DFT results

When Na on Cd's site next to interstitial H in zinc-blende CdTe (F-43m) (charge 0, atom: Te with 1 H at 1.66 Å and 3 Cd at 2.92 Å, 1.7 Å from the defect) is calculated with r2SCAN, the ground-state q<sub>Bader</sub>(Te) is -0.12 e and the Bader charge difference Δq of Te (defective minus pristine crystal) is 0.49 e.

When a nearest-neighbor As<sub>Ga</sub>–Te<sub>As</sub> pair in zinc-blende GaAs (F-43m) (charge +1, atom: Te with 3 Ga at 2.64 Å, part of the defect) is calculated with r2SCAN, the ground-state q<sub>Bader</sub>(Te) is -0.47 e.